According to r²SCAN shifted to the HSE06 gap, the calcium neptunium vanadium oxide Ca₂NpVO₆ (P2₁/c) has a RI at 589 nm (along c) of 3.03, a real part of the refractive index for E ∥ b at 589 nm of 3.06 and a n(589 nm) for E ⊥ bc of 3.16. According to r²SCAN+rVV10 shifted to the HSE06 gap, TbH2I (R-3m) has an ordinary refractive index at 589 nm of 2.67 and a RI at 589 nm (along c) of 2.48. At the r²SCAN shifted to the HSE06 gap level, the sodium dysprosium yttrium sulfide Na₃DyY₂S₆ (C2/m) shows a refractive index n for 589 nm light polarised normal to (001) of 2.22, a real part of the refractive index for E ∥ b at 589 nm of 2.35 and an index of refraction along a at a wavelength of 589 nm of 2.35. According to r²SCAN+rVV10 shifted to the HSE06 gap, Tm₂GeAt₂ (P3̄m1) has an ordinary refractive index at 589 nm of 3.02 and a RI at 589 nm (along c) of 3.26. According to r²SCAN shifted to the HSE06 gap + SOC, the thallium lead lanthanum sulfide TlPb₂LaS₄ (P2/m) has a refractive index at 51° from [001] at a wavelength of 589 nm of 3.70, a real part of the refractive index for E ∥ b at 589 nm of 3.71 and a real part of the refractive index at 589 nm with the electric field 32° off the a axis of 3.82. According to r²SCAN shifted to the HSE06 gap, the potassium strontium americium oxide K₃Sr₂AmO₆ (C2/m) has a refractive index n for 589 nm light polarised normal to (001) of 1.85, an index of refraction along a at a wavelength of 589 nm of 1.92 and a real part of the refractive index for E ∥ b at 589 nm of 1.92. When WO3 (P21/c) is measured, the refractive index is 2.3. At the r²SCAN shifted to the HSE06 gap level, monoclinic WO3 (P21/c) shows a refractive index n for 589 nm light polarised normal to (001) of 2.31, a real part of the refractive index for E ∥ b at 589 nm of 2.37 and an index of refraction along a at a wavelength of 589 nm of 2.48. At the r²SCAN+rVV10 shifted to the HSE06 gap level, the cesium potassium sodium antimonide CsKNaSb (P3̄m1) shows an ordinary refractive index at 589 nm of 3.15 and a RI at 589 nm (along c) of 3.14.